an O vacancy near the a-Al<sub>2</sub>O<sub>3</sub>/SnO(001) interface (interface 2, depth 6.1 Å into a-Al<sub>2</sub>O<sub>3</sub>, 3 aluminum neighbors) was studied in HISS (remark: one site in one model; shallow levels aren't counted; a lower structure may be missing), where its stable charge across the gap of SnO equals 2 e.